DFT-PBEsol run on monoclinic V-Fe compound VFe [P2_1/m] (remark: not the ground state) finished: computed band gap = 0.0 eV
HISS run on orthorhombic lanthanum gallium selenide LaGaSe2 [Pmc2_1] finished: bulk modulus = 65 GPa
MS2 run on hexagonal Cd-Y-Zn compound CdYZn4 [P6/mmm], at the lattice parameters of MgYZn4 finished: density of states within about 0.2 eV of the Fermi level = 0.431 states/eV per atom
PET-MAD-S 1.6 (machine-learned potential) run on Mg2AsP7 [P1], +1% biaxial strain in the (001) plane finished: lowest optical phonon at the zone centre (negative if imaginary) = 101.9 cm⁻¹
rSCAN run on tetragonal ordered Sc0.5In0.5N [P-4m2], -0.75% uniaxial strain parallel to [001] finished: energy relative to the unstrained cell = 0.027 meV/atom, uniaxial stress, positive in tension = -0.682 GPa
DFT-r2SCAN run on orthorhombic Hg6STe5 [C222] finished: density = 7.678 g/cm³, mean distance to the nearest neighbour = 2.737 Å, lattice constant a = 6.469 Å, lattice constant b = 19.34 Å, lattice constant c = 6.478 Å, mean distance from the Hg site to its 4 nearest neighbours = 2.802 Å
DFT-r2SCAN run on Ta3AlC [Cmcm] finished: density = 13.09 g/cm³, mean distance to the nearest neighbour = 2.287 Å, lattice constant a = 3.176 Å, lattice constant b = 10.95 Å, lattice constant c = 8.491 Å, mean distance from the Al site to its 8 nearest neighbours = 2.727 Å
DFT (LDA) run on SrAg3AlGa [P63/mmc] (remark: doubtful: it includes the strain energy of another functional's geometry) finished: energy of mixing from SrAg3Ga2 and SrAg3Al2 in the P6/mmm structure = 2.967 meV/atom
DFT-PBEsol run on Au finished: resistivity at 300 K = 2 μΩ cm [observed: resistivity = 2.3 μΩ cm (298 K)]
DFT-r2SCAN run on monoclinic InGa3N3As [Cm] finished: density = 6.229 g/cm³, mean distance to the nearest neighbour = 2.035 Å, lattice constant a = 11.29 Å, lattice constant b = 3.464 Å, lattice constant c = 6.103 Å, β of the conventional cell = 99.85 °
DFT (LDA) run on tetragonal La-Y-Sn compound LaY2Sn [P4mm] finished: density of states within about 0.2 eV of the Fermi level = 1.094 states/eV per atom, mean Fermi velocity = 2.864 10⁵ m/s
GW (G0W0@r2SCAN) run on orthorhombic gallium aluminum phosphide Ga2AlP3 [C222] finished: computed band gap = 2.3 eV
DFT-HSE06 run on trigonal lithium zirconium selenide LiZrSe2 [P-3m1], -0.75% uniaxial strain parallel to [0001] finished: volume = 20 Å³/atom
DFT-PBEsol run on tetragonal potassium indium sulfide KInS2 [I-4m2] finished: static dielectric constant = 11
DFT-HSE06 run on rhombohedral Sr-Ca-Pt-Zn compound SrCaPt3Zn [R3m] finished: density of states within about 0.2 eV of the Fermi level = 0.243 states/eV per atom
PET-MAD-S 1.6 (machine-learned potential) run on orthorhombic Ti-Pt-Al compound Ti2PtAl5 [Cmmm] finished: shear modulus (Hill average) = 78.25 GPa, Young's modulus (Hill average) = 193.8 GPa, Poisson's ratio (Hill average) = 0.238, longitudinal speed of sound in a polycrystal = 6.236 km/s, transverse speed of sound in a polycrystal = 3.655 km/s, elastic Debye temperature = 488.2 K